[r2SCAN, against HSE06's band edges] pyrite-type GeN2, Rh on the Ge site: acceptor CTL w.r.t. VBM = 0.66 eV, ionization energy of the deepest defect level, measured from the nearer band edge = 0.66 eV
[r2SCAN] Hf3SnN2 (hafnium tin nitride) [P6_3/mmc], (0001) facet: surface energy = 1.6 J/m2
[r2SCAN] Cu2BeGeTe4 [I-4]: formation energy of the most stable exchange antisite pair = 0.32 eV
[the study of doping limits (r2SCAN+rVV10, against HSE06's band edges)] Ga2GeS [I-42d]: n-type Fermi-level pinning position below the conduction band edge = 0.355 eV, p-type pinning level E_pin − E_VBM = 0.21 eV
[r2SCAN] HfTi5N5 (hafnium titanium nitride) [Cm]: density = 6.86 g/cm^3, decomposition energy (negative if stable) = 22 meV/atom, atomisation energy per atom = 6.71 eV per atom, total DOS at the Fermi energy = 0.44 per eV per atom
[r2SCAN+rVV10] ScIn2S4 [C2/m]: heat of formation = -1.2 eV per atom
[r2SCAN+rVV10] ScSb3Se6 [P2_1/m]: density = 5.50 g/cm^3, decomposition energy (negative if stable) = 58 meV/atom, atomisation energy per atom = 3.52 eV per atom
[HSE06] Ca35NbN12Te18 [P1]: calculated band-gap energy = 1.5 eV